Simulation summary

Cd3PbSe2Te2 in Fmm2 by r2SCAN meta-GGA → hole effective mass mh* harmonically averaged over directions 0.782 m_e
AlGa6PSb6 in Imm2 by r2SCAN meta-GGA → hole effective mass mh* harmonically averaged over directions 0.195 m_e